DFT results

Compound  System  Functional  Remark  Log10 of the rate constant of the forward reaction in s⁻¹ (250 °C)
clean Mo(110) surface  reaction C2H5O* → C2H4O + H* at a full inhibitor layer of ethanol (bound by EtOH → C2H5O* + ½ H2; 5.9 per nm²), lateral cell area: 1.54 nm²  transition-state theory on optB88-vdW//r²SCAN+rVV10  r2SCAN+rVV10 missed its lab check on layers' densities and losses; the initial surface has a lower form; with estimated vibrations  8.1